tetragonal F2HK by r2SCAN+rVV10 -> depth of the self-trapped hole's level 5.62 eV, hole self-trapping energy 2.484 eV